PET-OMat-S (machine-learned potential) run on rhombohedral Ag2Zn3Al3 [No. 155] finished: bulk elastic modulus = 77 GPa